S₈SnZr₄ (#166), (0001) surface plane
functional: r2SCAN+rVV10
electron work function: 4.06 eV

BNb₂ (#140), (2 1 1) surface plane
functional: r2SCAN
electron work function: 4.32 eV

Pt2Si (I4/mmm), (112) surface
functional: r2SCAN
electron work function: 5.25 eV
lab value: Pt2Si (I4/mmm): work function = 5.6 eV (approximate mid-value of reported values)

C₂OZr₆ (#58), (1 1 2) surface plane
functional: r2SCAN
electron work function: 3.42 eV

Al₂B₂Mn₃ (#65), (1 5 1) surface plane
functional: r2SCAN
electron work function: 4.47 eV

AlPt₆Ta (#123), (1 1 1) surface plane
functional: r2SCAN
electron work function: 5.09 eV

Al₄Fe₃Tc₂ (#164), (101̄3) surface plane
functional: r2SCAN
electron work function: 4.63 eV

Ca₃IrZn₂ (#62), (1 0 2) surface plane
functional: r2SCAN
electron work function: 2.84 eV

InPt₆Zn (#123), (1 1 1) surface plane
functional: r2SCAN
electron work function: 4.88 eV

BiMoO₄ (#52), (1 2 1) surface plane
functional: r2SCAN
electron work function: 4.49 eV

Fe₃GaNi₄ (#139), (1 1 2) surface plane
functional: r2SCAN
electron work function: 4.43 eV

BaBi₂Pd₂ (#11), (0 1 3) surface plane
functional: r2SCAN
electron work function: 3.63 eV

Ir₂NaO₆ (#162), (0001) surface plane
functional: r2SCAN
electron work function: 4.97 eV

InPd₃Zr₈ (#123), (1 1 0) surface plane
functional: r2SCAN
electron work function: 3.88 eV

AlCo₄Mn₃ (#139), (1 0 2) surface plane
functional: r2SCAN
electron work function: 4.01 eV

Al₄Ba (#139), (1 1 0) surface plane
functional: PBEsol
electron work function: 3.53 eV

BiInTi₆ (#200), (2 0 1) surface plane
functional: r2SCAN
electron work function: 3.96 eV

Co3B (Pnma), (110) surface
functional: r2SCAN
electron work function: 4.96 eV

Al₄FeMn (#65), (0 1 0) surface plane
functional: r2SCAN
electron work function: 3.19 eV

Cr3Si-type Nb₃Pt, (2 1 0) surface plane
functional: PBEsol
electron work function: 4.23 eV

LiSi₂Th₂ (#127), (2 0 1) surface plane
functional: r2SCAN
electron work function: 3.33 eV

CrRh6Ga5 (Cmmm), (010) surface
functional: r2SCAN
electron work function: 4.95 eV

Al₂Zr (#227), (3 1 1) surface plane
functional: r2SCAN
electron work function: 4.06 eV

Ag₃Hf₅N (#193), (101̄0) surface plane
functional: r2SCAN
electron work function: 4.27 eV

BNi₃ (#62), (1 1 0) surface plane, without spin polarization
functional: PBEsol
electron work function: 5.28 eV

Cu₂Si (#189), (303̄2) surface plane
functional: r2SCAN
electron work function: 4.65 eV

Pd2Te (Pnma), (010) surface
functional: r2SCAN+rVV10
electron work function: 4.69 eV

Hg2In2S (R-3m), (01-12) surface
functional: r2SCAN+rVV10
electron work function: 4.07 eV

HfTa2Te6 (P-31m), (0001) surface
functional: r2SCAN+rVV10
electron work function: 4.61 eV

Nd₅O₁₂Ta₂ (#12), (1 1 1̄) surface plane
functional: r2SCAN
electron work function: 2.48 eV

Al₃CuSc₃Si₂ (#189), (303̄1) surface plane
functional: r2SCAN
electron work function: 4.06 eV

HfMoAl (Cmcm), (130) surface
functional: r2SCAN
electron work function: 4.11 eV